First-principles data

AsBaPRu2 (I4mm, tetragonal), point defect Pb_As, site fraction 1/5 | r²SCAN+rVV10 | DOS within ~0.4 eV of E_F 0.377 states/eV per atom